[HSE06] 4H-silicon carbide (P6_3mc), v_{Si}–F_{i} center, 4H polytype, charge 0, spin 3/2, on the hexagonal site of Si, about Cs symmetry, nucleus: C with 4 Si at 1.88 to 1.89 Å, 2.87 Å from the atom with the most spin, mean of 2 alike (remark: a state with opposed spins is lower; not HSE06's ground state): ¹³C hyperfine tensor eigenvalue with the smallest absolute value = 4.08 MHz, A(¹³C) principal value (second largest in magnitude) = 4.15 MHz, ¹³C hyperfine tensor eigenvalue with the largest absolute value = 8.16 MHz, core polarisation term of the ¹³C isotropic HFCC = -1.24 MHz
[HSE06] carbon (Fd-3m), F_{C}, charge -2, spin 1/2, about Cs symmetry, nucleus: C with 4 C at 1.53 to 1.55 Å, 3.7 Å from the atom with the most spin: ¹³C hyperfine tensor eigenvalue with the smallest absolute value = 11.1 MHz, A(¹³C) principal value (second largest in magnitude) = 11.1 MHz, ¹³C hyperfine tensor eigenvalue with the largest absolute value = 13.4 MHz, core polarisation term of the ¹³C isotropic HFCC = -0.29 MHz